formula  space group  functional  bulk modulus [GPa]
Ti$_3$Co$_4$In  R$\bar{3}$m  r2SCAN  161
α-Sr$_2$V$_2$O$_7$  -  r2SCAN  58
Sc$_2$Cr$_2$Ge$_2$C  I4/mmm  r2SCAN  101
Ba$_2$Bi$_2$Se$_5$  P$\bar{3}$m1  r²SCAN+rVV10  37
TeS$_2$  C2  r²SCAN+rVV10  19
Zn$_7$GaAl$_4$  P$\bar{3}$m1  r2SCAN  86
Mg$_3$Ru$_2$ZnSn$_3$  P$\bar{6}$2m  r2SCAN  102
Gd$_2$Mn$_3$Sb$_4$S$_{12}$  P$\bar{1}$  r2SCAN  44